* the reaction hfac* → CF3C(O)CC(CF3)O* + H* on Rh(211), hfac: hexafluoroacetylacetonate: rev-vdW-DF2 C-H distance in the transition state (breaking bond) 1.49 Å, magnitude of the transition state's imaginary frequency (rigid slab) 789 cm-1, net Bader charge on the adsorbate in the transition state -0.75 e, zero-point correction to the forward barrier -0.16 eV
* cyclo[C(CHCH)CCCHCH]_ads → cyclo[C(CHC)CCCHCH]_ads + H_ads at the ruthenium (10-15) surface: rev-vdW-DF2 C-H distance in the transition state (breaking bond) 1.69 Å, magnitude of the transition state's imaginary frequency (rigid slab) 815 cm-1, net Bader charge on the adsorbate in the transition state -1.33 e, zero-point correction to the forward barrier -0.13 eV
* CH3C(C)CH2(a) → CH3C(C)CH(a) + H(a) on the Mo(110) facet: rev-vdW-DF2 C-H distance in the transition state (breaking bond) 1.54 Å, magnitude of the transition state's imaginary frequency (rigid slab) 1076 cm-1, net Bader charge on the adsorbate in the transition state -1.43 e, zero-point correction to the forward barrier -0.15 eV
* reaction Ir(chd)* → Ir(cyclo[CH2CHCHCHCHCH])* + H* on Ir(111), chd: 1,3-cyclohexadiene: rev-vdW-DF2 C-H distance in the transition state (breaking bond) 1.53 Å, magnitude of the transition state's imaginary frequency (rigid slab) 559 cm-1, net Bader charge on the adsorbate in the transition state 0.26 e, zero-point correction to the forward barrier -0.19 eV